non-crystalline Si3N4 with 4.3 surface NH2 and 4.3 surface NH per square nanometer, reaction N-H* + MoCl5 → N-MoCl4* + HCl at a full inhibitor layer of trichloro(propyl)silane (bound by Si(nPr)Cl3 + H* → SiC3H7Cl2* + HCl; 2.6 per nm²), less one molecule per cell,, 1.16 nm² cell, gas at 10 Pa; transition-state theory on HSE06-D3(BJ)//r2SCAN+rVV10 (remark: not checked against measurements; from a constrained structure, not a true saddle; its edge-sharing tetrahedra may be unusually reactive; one patch of a glass that a learned potential made; the separated products may be too high; the slab has a lower form; with estimated vibrations); log₁₀ of the net reaction rate per surface site (s⁻¹) at 250 °C, side reactions ignored -4.0; log₁₀ of the net reaction rate per surface site (s⁻¹) at 400 °C, side reactions ignored -3.5; log₁₀ of the net reaction rate per surface site (s⁻¹) at 550 °C, side reactions ignored -3.2
methyl-terminated amorphous SiO2 with residual OH (2.8 Si-CH3 and 1.4 OH per nm²), a model of SiOCH, reaction MoF6 → MoF5* + F* (opening one of the surface's Si-O bonds), 1.45 nm² cell, gas at 10 Pa; transition-state theory on optB88-vdW//r2SCAN+rVV10 (remark: r2SCAN+rVV10 missed its lab check on sticking probabilities; one patch of a glass that a learned potential made; the product can fall back, so it assumes a further step that takes 1 s; the slab may have a lower form; with estimated vibrations); log₁₀ of the net reaction rate per surface site (s⁻¹) at 150 °C, side reactions ignored -6.8; log₁₀ of the net reaction rate per surface site (s⁻¹) at 250 °C, side reactions ignored -7.3; log₁₀ of the net reaction rate per surface site (s⁻¹) at 350 °C, side reactions ignored -8.3; log₁₀ of the net reaction rate per surface site (s⁻¹) at 450 °C, side reactions ignored -9.1
AlN(0001) with 0.75 ML NH2 and 0.25 ML NH3 on the surface Al atoms, after the reaction N-H* + MoCl5 → N-MoCl4* + HCl, reaction MoCl4* + H2 → MoHCl3* + HCl, 1.00 nm² cell, gas at 10 Pa; transition-state theory on optB88-vdW//r2SCAN+rVV10 (remark: not checked against measurements; the polar slab has an unscreened field; the precursor's own reaction is doubtful); log₁₀ of the net reaction rate per surface site (s⁻¹) at 150 °C, side reactions ignored -12.7; log₁₀ of the net reaction rate per surface site (s⁻¹) at 250 °C, side reactions ignored -9.7; log₁₀ of the net reaction rate per surface site (s⁻¹) at 350 °C, side reactions ignored -7.6; log₁₀ of the net reaction rate per surface site (s⁻¹) at 450 °C, side reactions ignored -6.1
bare W(110), reaction MoF6 → MoF5* + F* at a full inhibitor layer of trimethoxy(propyl)silane (bound by Si(nPr)(OMe)3 → SiC5H13O2* + CH2O* + ½ H2; 2.0 per nm²), 1.48 nm² cell, gas at 10 Pa; transition-state theory on rev-vdW-DF2//r2SCAN+rVV10 (remark: not checked against measurements; from a constrained structure, not a true saddle; the adsorbed precursor is ionized, so this holds only at about one per cell; the inhibitors move aside, over an unknown barrier; the product can fall back, so it assumes a further step that takes 1 s; with estimated vibrations); log₁₀ of the net reaction rate per surface site (s⁻¹) at 250 °C, side reactions ignored 2.2; log₁₀ of the net reaction rate per surface site (s⁻¹) at 400 °C, side reactions ignored 1.4; log₁₀ of the net reaction rate per surface site (s⁻¹) at 550 °C, side reactions ignored 0.4
hydroxylated ZrO2(-111) in the monoclinic phase, with 4.5 bridging OH/nm², reaction [C5H7O2]* + Ru(tmm)(CO)3 → [C5H7O2]Ru(tmm)(CO)2* + CO (Ru(tmm)(CO)3 = tricarbonyl(trimethylenemethane)ruthenium) at a full inhibitor layer of acetylacetone (enol) (bound by Hacac + OH* → C5H7O2* + H2O; 3.0 per nm²), 1.33 nm² cell, gas at 10 Pa; transition-state theory on optB88-vdW//r2SCAN+rVV10 (remark: not checked against measurements; from a constrained structure, not a true saddle; the final products' energy is unknown; with estimated vibrations); log₁₀ of the net reaction rate per surface site (s⁻¹) at 150 °C, side reactions ignored -53.1; log₁₀ of the net reaction rate per surface site (s⁻¹) at 250 °C, side reactions ignored -43.1; log₁₀ of the net reaction rate per surface site (s⁻¹) at 350 °C, side reactions ignored -36.2
clean (111) facet of Cu, reaction Hf(NEtMe)4 → C12H31HfN4* + H* (by C-H scission; Hf(NEtMe)4 = tetrakis(ethylmethylamido)hafnium) at a full inhibitor layer of acetylacetone (enol) (bound by Hacac → C5H7O2* + ½ H2; 2.7 per nm²), 1.48 nm² cell, gas at 10 Pa; transition-state theory on optB88-vdW//r2SCAN+rVV10 (remark: not checked against measurements; a product has no bond to the surface, and might desorb; assumes that the H is carried off; the inhibitors move aside, over an unknown barrier; with estimated vibrations); log₁₀ of the net reaction rate per surface site (s⁻¹) at 150 °C, side reactions ignored -6.2; log₁₀ of the net reaction rate per surface site (s⁻¹) at 250 °C, side reactions ignored -5.5; log₁₀ of the net reaction rate per surface site (s⁻¹) at 350 °C, side reactions ignored -5.2
amorphous TiO2 with 4.1×10¹⁴ OH/cm², reaction O-H* + Ru(tmm)(CO)3 → O-Ru(CO)3(tmm·H)* (Ru(tmm)(CO)3 = tricarbonyl(trimethylenemethane)ruthenium) at a full inhibitor layer of 3-hexyne (bound by hexyne + H* → C6H11*; 2.7 per nm²), 1.46 nm² cell, gas at 10 Pa; transition-state theory on HSE06-D3(BJ)//r2SCAN+rVV10 (remark: not checked against measurements; one patch of a glass that a learned potential made; the product can fall back, so it assumes a further step that takes 1 s; with estimated vibrations); log₁₀ of the net reaction rate per surface site (s⁻¹) at 150 °C, side reactions ignored -23.2; log₁₀ of the net reaction rate per surface site (s⁻¹) at 250 °C, side reactions ignored -21.4; log₁₀ of the net reaction rate per surface site (s⁻¹) at 350 °C, side reactions ignored -20.2
Si(100)-(2×1), with one H on each dimer atom, reaction Si-H* + RuCp2 → Si-Ru(C5H5)* + CpH (RuCp2 = bis(cyclopentadienyl)ruthenium), 1.18 nm² cell, gas at 10 Pa; transition-state theory on optB88-vdW//r2SCAN+rVV10 (remark: r2SCAN+rVV10 missed its lab check on sticking probabilities); log₁₀ of the net reaction rate per surface site (s⁻¹) at 150 °C, side reactions ignored -14.4; log₁₀ of the net reaction rate per surface site (s⁻¹) at 250 °C, side reactions ignored -10.8; log₁₀ of the net reaction rate per surface site (s⁻¹) at 350 °C, side reactions ignored -8.6; log₁₀ of the net reaction rate per surface site (s⁻¹) at 450 °C, side reactions ignored -7.2
clean (111) facet of Pt, reaction HfCl4 → HfCl3* + Cl* at a full inhibitor layer of bis(dimethylamino)dimethylsilane (bound by SiMe2(NMe2)2 → SiC6H17N2* + ½ H2; 1.2 per nm²), 1.67 nm² cell, gas at 10 Pa; transition-state theory on r2SCAN+rVV10 (remark: not checked against measurements; the product can fall back, so it assumes a further step that takes 1 s; with estimated vibrations); log₁₀ of the net reaction rate per surface site (s⁻¹) at 150 °C, side reactions ignored -3.9; log₁₀ of the net reaction rate per surface site (s⁻¹) at 250 °C, side reactions ignored -3.0; log₁₀ of the net reaction rate per surface site (s⁻¹) at 350 °C, side reactions ignored -2.3
amorphous Al2O3 with 7.2×10¹⁴ OH/cm², reaction O-H* + MoO2Cl2 → O-MoO2Cl* + HCl at a full inhibitor layer of (diethylamino)trimethylsilane (bound by SiMe3(NEt2) + H* → SiC3H9* + C4H11N; 2.7 per nm²), less one molecule per cell,, 1.11 nm² cell, gas at 10 Pa; transition-state theory on rev-vdW-DF2//r2SCAN+rVV10 (remark: not checked against measurements; one patch of a glass that a learned potential made; the slab has a lower form; with estimated vibrations); log₁₀ of the net reaction rate per surface site (s⁻¹) at 250 °C, side reactions ignored -1.6; log₁₀ of the net reaction rate per surface site (s⁻¹) at 400 °C, side reactions ignored -1.4; log₁₀ of the net reaction rate per surface site (s⁻¹) at 550 °C, side reactions ignored -1.2
amorphous HfO2 with 6.7 OH per nm², reaction Ru(C6H6)(chd) → Ru(C6H6)* + chd (Ru(C6H6)(chd) = (benzene)(1,3-cyclohexadiene)ruthenium), 1.19 nm² cell, gas at 10 Pa; transition-state theory on rev-vdW-DF2//r2SCAN+rVV10 (remark: this method missed its lab check on sticking probabilities; a higher saddle may lie on the way; a lower path may exist; a structure isn't fully relaxed; crowded by its periodic images; one patch of a glass that a learned potential made; the saddle covers only part of the step; the saddle may be that of another motion; with estimated vibrations); log₁₀ of the net reaction rate per surface site (s⁻¹) at 150 °C, side reactions ignored -25.6; log₁₀ of the net reaction rate per surface site (s⁻¹) at 250 °C, side reactions ignored -21.1; log₁₀ of the net reaction rate per surface site (s⁻¹) at 350 °C, side reactions ignored -18.1; log₁₀ of the net reaction rate per surface site (s⁻¹) at 450 °C, side reactions ignored -15.9
native oxide of tungsten, modeled as amorphous WO3 with 4.1 OH per nm², reaction Hacac → acac* + H* (by O-H scission; Hacac = acetylacetone (enol)), 1.46 nm² cell, gas at 10 Pa; transition-state theory on HSE06-D3(BJ)//r2SCAN+rVV10 (remark: r2SCAN+rVV10 missed its lab check on sticking probabilities; from a constrained structure, not a true saddle; one patch of a glass that a learned potential made; the product can fall back, so it assumes a further step that takes 1 s; with estimated vibrations); log₁₀ of the net reaction rate per surface site (s⁻¹) at 150 °C, side reactions ignored -2.0; log₁₀ of the net reaction rate per surface site (s⁻¹) at 250 °C, side reactions ignored -4.4; log₁₀ of the net reaction rate per surface site (s⁻¹) at 350 °C, side reactions ignored -6.0; log₁₀ of the net reaction rate per surface site (s⁻¹) at 450 °C, side reactions ignored -7.2
clean (110) facet of Mo, reaction Ru(tmm)(CO)3 → Ru(tmm)(CO)2* + CO* (Ru(tmm)(CO)3 = tricarbonyl(trimethylenemethane)ruthenium) at a full inhibitor layer of butylphosphonic acid (bound by BuPO3H2 → PC4H10O3* + ½ H2; 5.9 per nm²), 1.54 nm² cell, gas at 10 Pa; transition-state theory on r2SCAN+rVV10 (remark: not checked against measurements; a surface atom is drawn up, over an unknown barrier; from a constrained structure, not a true saddle; its electronic state is in doubt; the final products' energy is unknown; the inhibitors move aside, over an unknown barrier; with estimated vibrations); log₁₀ of the net reaction rate per surface site (s⁻¹) at 150 °C, side reactions ignored -115.8; log₁₀ of the net reaction rate per surface site (s⁻¹) at 250 °C, side reactions ignored -94.2; log₁₀ of the net reaction rate per surface site (s⁻¹) at 350 °C, side reactions ignored -79.5
clean (0001) facet of Ru, reaction [CHO2]* + Ru(EtCp)2 → EtCp* + [CHO2]Ru(EtCp)* (Ru(EtCp)2 = bis(ethylcyclopentadienyl)ruthenium) at a full inhibitor layer of HCOOH (bound by HCOOH → CHO2* + ½ H2; 7.6 per nm²), 1.57 nm² cell, gas at 10 Pa; transition-state theory on optB88-vdW//r2SCAN+rVV10 (remark: not checked against measurements; from a constrained structure, not a true saddle; its electronic state is in doubt; the final products' energy is unknown; with estimated vibrations); log₁₀ of the net reaction rate per surface site (s⁻¹) at 150 °C, side reactions ignored -46.9; log₁₀ of the net reaction rate per surface site (s⁻¹) at 250 °C, side reactions ignored -38.2; log₁₀ of the net reaction rate per surface site (s⁻¹) at 350 °C, side reactions ignored -32.3
TiN(100) (clean surface), reaction Ru(chd)(CO)3 → C9H7O3Ru* + H* (by C-H scission, on the surface's metal atoms; Ru(chd)(CO)3 = tricarbonyl(1,3-cyclohexadiene)ruthenium) at a full inhibitor layer of bis(dimethylamino)dimethylsilane (bound by SiMe2(NMe2)2 → SiC4H12N* + C2H6N*; 1.1 per nm²), less one molecule per cell,, 1.78 nm² cell, gas at 10 Pa; transition-state theory on optB88-vdW//r2SCAN+rVV10 (remark: not checked against measurements; assumes that the H is carried off; no saddle was found; other bonds change too; the products lie above the transition state; with estimated vibrations); log₁₀ of the net reaction rate per surface site (s⁻¹) at 150 °C, side reactions ignored 2.2; log₁₀ of the net reaction rate per surface site (s⁻¹) at 250 °C, side reactions ignored 1.6; log₁₀ of the net reaction rate per surface site (s⁻¹) at 350 °C, side reactions ignored 1.2
amorphous MoO3, OH coverage 4.1 nm⁻² (native MoOx model), reaction O-H* + Mo(NtBu)2(NMe2)2 → O-Mo(NtBu)2(NMe2)* + HNMe2 (Mo(NtBu)2(NMe2)2 = bis(tert-butylimido)bis(dimethylamido)molybdenum), 1.46 nm² cell, gas at 10 Pa; transition-state theory on optB88-vdW//r2SCAN+rVV10 (remark: r2SCAN+rVV10 missed its lab check on sticking probabilities; an electron probably moves on adsorption; an upper limit; its electronic state is in doubt; no saddle was found; one patch of a glass that a learned potential made; the adsorbed molecule is an ion); log₁₀ of the net reaction rate per surface site (s⁻¹) at 150 °C, side reactions ignored 4.2; log₁₀ of the net reaction rate per surface site (s⁻¹) at 250 °C, side reactions ignored 4.1; log₁₀ of the net reaction rate per surface site (s⁻¹) at 350 °C, side reactions ignored 4.1; log₁₀ of the net reaction rate per surface site (s⁻¹) at 450 °C, side reactions ignored 4.0
hydroxylated rutile SnO2(110), with 4.7 terminal OH and 4.7 bridging OH per nm², reaction OH* + BuSH → SBu* + H2O (BuSH = butanethiol), 1.29 nm² cell, gas at 10 Pa; transition-state theory on r2SCAN+rVV10 (remark: this method missed its lab check on sticking probabilities; sensitive to the slab's thickness); log₁₀ of the net reaction rate per surface site (s⁻¹) at 150 °C, side reactions ignored -9.4; log₁₀ of the net reaction rate per surface site (s⁻¹) at 250 °C, side reactions ignored -7.9; log₁₀ of the net reaction rate per surface site (s⁻¹) at 350 °C, side reactions ignored -6.9; log₁₀ of the net reaction rate per surface site (s⁻¹) at 450 °C, side reactions ignored -6.1
amorphous Ta2O5 with 4.7 OH per nm², carrying the product of O-H* + Ru(dmbd)(CO)3 → O-Ru(CO)3(dmbd·H)*, reaction Ru(CO)3(dmbd·H)* + H2 → RuH(CO)3(dmbd·H)* + H* (with that H on an atom that held the fragment), 1.27 nm² cell, gas at 10 Pa; transition-state theory on optB88-vdW//r2SCAN+rVV10 (remark: not checked against measurements; a by-product's leaving isn't counted; a product has no bond to the surface, and might desorb; one patch of a glass that a learned potential made; other bonds change too; the precursor's own reaction is doubtful; the product can fall back, so it assumes a further step that takes 1 s; the saddle may be that of another motion; the slab has a lower form; with estimated vibrations); log₁₀ of the net reaction rate per surface site (s⁻¹) at 150 °C, side reactions ignored -11.4; log₁₀ of the net reaction rate per surface site (s⁻¹) at 250 °C, side reactions ignored -11.4; log₁₀ of the net reaction rate per surface site (s⁻¹) at 350 °C, side reactions ignored -11.3; log₁₀ of the net reaction rate per surface site (s⁻¹) at 450 °C, side reactions ignored -11.3